First-principles data

orthorhombic Y2SiO5 in Pnma, electrons by r2SCAN+SOC -> highest power factor over relaxation time (300 K) 12 ×10¹⁰ W/(m K² s), highest power factor over relaxation time (600 K) 19 ×10¹⁰ W/(m K² s), highest power factor over relaxation time (900 K) 22 ×10¹⁰ W/(m K² s)
monoclinic Na4MgSi2Se6 in C2 by r²SCAN -> largest Pockels coefficient 0.49 pm/V, largest n3r 5.28 pm/V, largest n3r over the permittivity along the field 0.53 pm/V
ilmenite-type MgSnO3 by r²SCAN -> highest phonon frequency 693 cm-1, highest longitudinal phonon frequency at gamma 693 cm-1, mean phonon frequency 382 cm-1, Debye temperature of the mean phonon frequency 733 K, widest phonon gap 0 cm-1, zero point energy 71.1 meV/atom
MnPtF6 in R-3 by r2SCAN+U -> rms displacement at 298 K (Mn, c) 0.095 Å, rms displacement at 298 K (Mn, perpendicular to c) 0.104 Å, rms displacement at 298 K (Pt, c) 0.083 Å, rms displacement at 298 K (Pt, perpendicular to c) 0.090 Å, rms displacement at 298 K (F, c) 0.130 Å, rms displacement at 298 K (F, perpendicular to c) 0.126 Å